Simulation summary

Task: estimate the r2SCANh result for MgB₁₂H₉ [P3̄m1, trigonal].
Answer: net moment 0.00 μB per atom

Task: estimate the r2SCAN result for SrCaNd2Co4 [P3m1].
Answer: bulk modulus 40 GPa